Calculated properties

Q: What does r2SCAN give for Li₂ZnF₄ (Cmmm)?
A: The bulk elastic modulus is 49 GPa.

Task: estimate the r2SCAN result for the (201) Mn₅O₄ surface (Cm).
Answer: γ_surf 0.6 J/m2